First-principles data

According to PET-MAD-S 1.6 (machine-learned potential), NbWAl2N4 in P3m1 has an elastic modulus C44 of 89.97 GPa.
According to SevenNet-0 (machine-learned potential), ZnIn4GeN6 in Cm has an E_f of -0.01 eV atom⁻¹.
According to DFT (PBE), Ce2YLuO6 in P3m1 has a largest local spin magnetic moment μ_spin of 0.833 μB.
At the PET-MAD-S 1.6 (machine-learned potential) level, AgCu2Sn in R3m (at 4 GPa) shows a cell volume per atom of 15.2 Å³/atom.